| Compound | Space group | Method | Remark | Formation energy per atom [eV per atom] |
|---|---|---|---|---|
| BaAs | No. 194 | RPA@r2SCAN | - | -1.14 |
| Pt3C | No. 182 | PET-OMat-S (machine-learned potential) | - | 0.36 |
| C10H10I4N2Pt | No. 12 | mBEEF | doubtful: it includes the strain energy of another functional's geometry | -0.13 |
| TiCoNiZn | No. 216 | PET-OMat-S (machine-learned potential) | - | -0.36 |